Calculated properties

Compound, Space group, Case, Functional, Remark, Result
HgSb2, I41/amd, "(110) surface, 4.1 Å film", HSE12s, -, calculated energy band gap 1.0 eV
WCrFeAl, F-43m, "(110) surface, 6.2 Å film", DFT-PBEsol, -, density of states within about 0.2 eV of the Fermi energy 0.848 states/eV per atom; spin polarization near the Fermi level -21.46 %; maximum atom-resolved spin moment 2.471 μ_B
Ca2Rh4Sn3Sb, C222, "Ga substituting for Sn (4-fold site), 1 in 9", MACE-MPA-0 (machine-learned potential), -, substitution energy E_sub -0.4 eV
double perovskite MgLa2GeO6, -, "C substituting for Ge (CGe), 1 in 4", B3LYP, doubtful: the cell isn't fully relaxed, calculated largest energy gap near the Fermi level 5.800 eV; calculated occupied-unoccupied gap 5.800 eV
(11-20) rhombohedral PdNiCu2 surface, R-3m, 7.8 Å film, AM05, -, E_vac − EF 4.3 eV
YSc2N3, P4/nmm, "(100) surface, 9.8 Å film", DFT-HSE06, -, calculated smallest direct gap 1.430 eV
rhombohedral MgSnF6, R-3, "Sb substituting for Sn (SbSn), 1 in 4", HLE16, "doubtful: differences from other cells or methods may come from unequal k-meshes, smearings or other settings", maximum atom-resolved spin moment 0.357 μ_B
(101) tetragonal Ba5CaMg4 surface, P4/mmm, 4.2 Å film, DFT-PBEsol, -, specific surface energy 0.6 J m⁻²
(100) tetragonal ZrRhPdAl surface, I-4m2, 8.3 Å film, DFT-PBEsol, -, calculated energy band gap 0.0 eV
Ba4Zn6TlGaSn8, I-42m, -, DFT-PBEsol, -, B0 50 GPa
Au14AgAl, P4/mmm, "neutral Au vacancy (site 4 of 5), 32-atom cell", vdW-DF2, -, density of states within about 0.4 eV of the Fermi energy 0.286 states/eV per atom
HfAuN, R-3m, "(11-20) surface, 10.5 Å film", vdW-DF-C09, doubtful: the gap is so narrow that the bands may be crossed or inverted, calculated energy band gap 0.1 eV
(110) tetragonal HfNbIn surface, I4mm, 17.5 Å film, DFT-HSE06, -, calculated energy band gap 0.0 eV
y-Y2Si2O7, -, "Ta substituting for Y (TaY), 1 in 8", DFT-HSE06, -, calculated largest energy gap near the Fermi level 4.390 eV; calculated occupied-unoccupied gap 2.262 eV; cell spin magnetic moment 2 μ_B
(110) tetragonal Ta4WMo5 surface, P4/mmm, 4.5 Å film, DFT-HSE06, -, density of states within about 0.2 eV of the Fermi energy 0.877 states/eV per atom
BaSrCrO4, P21/m, "(010) surface, 14.4 Å film", DFT-HSE06, -, calculated energy band gap 2.9 eV
cubic Hf3Zn3N, Fd-3m, "Co substituting for Zn (CoZn) (12-fold site), 1 in 12", DFT-PBEsol, -, density of states within about 0.4 eV of the Fermi energy 0.578 states/eV per atom
rhombohedral LaYBiTe, R3m, "Br substituting for Te (BrTe), 1 in 7", DFT-PBEsol, -, substitution energy E_sub 0.5 eV
tetragonal MnFe9Co2, P4/mmm, "neutral Fe vacancy (VFe) (site 4 of 4), 24-atom cell", DFT-r2SCAN, -, density of states within about 0.4 eV of the Fermi energy 0.712 states/eV per atom; spin polarization near the Fermi level -61.87 %; cell spin magnetic moment 60.21 μ_B; maximum atom-resolved spin moment 3.362 μ_B
(001) tetragonal SrIr4Ga2Ge4 surface, I-42m, 8.9 Å film, DFT-HSE06, -, density of states within about 0.2 eV of the Fermi energy 0.339 states/eV per atom
monoclinic Mg6STe4Se, C2, -, DFT-r2SCAN, -, E_f -1.1 eV per atom
trigonal PdPtSb2, P-3m1, -, v2-sregTM, -, calculated energy band gap 0.0 eV
Zr3Ta2C5, C2/m, "(100) surface, 18.7 Å film", AM05, -, calculated energy band gap 0.0 eV
(001) tetragonal MgCd4O5 surface, I4/m, 9.2 Å film, DFT-r2SCAN, -, ionization potential (IP) 5.0 eV
BaNiCu2, R3m, -, SevenNet-0 (machine-learned potential), without LO-TO splitting, top zone-centre optical mode 221 cm-1
RhPd4, C2/m, -, HISS, "doubtful: a missing or small moment may come from starting with too little spin, or none", density of states within about 0.4 eV of the Fermi energy 1.012 states/eV per atom
ferroelectric LiTaO3, -, "Ba substituting for Ta (BaTa), 1 in 8", DD-RSH-CAM, -, calculated occupied-unoccupied gap 4.021 eV; cell spin magnetic moment 3 μ_B; maximum atom-resolved spin moment 0.685 μ_B
tetragonal V2CrCo, P4/mmm, -, DFT-r2SCAN, doubtful, B0 179 GPa
BaCa2Mg2In2, R-3m, "Sn substituting for In, 1 in 8", vdW-DF-C09, doubtful: it includes the strain energy of another functional's geometry, substitution energy E_sub -0.9 eV
(111) cubic Ir6Al2B surface, Fm-3m, 18.1 Å film, r²SCAN+rVV10, -, specific surface energy 2.7 J m⁻²
Sc5In2Al, I4/mmm, "(100) surface, 11.1 Å film", HISS, -, density of states within about 0.2 eV of the Fermi energy 0.770 states/eV per atom
LuTeH, P-6m2, -, DSH, -, calculated energy band gap 2.2 eV